DFT results

Q: What does DFT (r2SCAN) give for a Ga atom (bonded to 4 O; 3.60 Å from the defect) at an O vacancy holding one H (charge -1; as H on metal; the missing O was bonded to 1 Ga and 3 Zn; nearest metals Zn at 1.8 Å, Zn at 1.9 Å, Zn at 2.0 Å, Ga at 3.0 Å and In at 3.3 Å) in am-InGaZnO₄ (remark: not checked against measurements; a learned potential made the glass; it may ionize in a larger cell; metals trap two of the electrons, and in HSE06 such forms are almost never as stable as charge +1; without the cell's charged background, about 0.2 eV higher per unit of positive charge; with the core hole its sign may differ)?
A: The initial-state contribution to the Ga 1s binding energy shift from the average over Ga atoms in the defect-free film is -0.05 eV and the Ga 1s BE shift (initial state only, same atom, defective minus pristine) is -0.26 eV.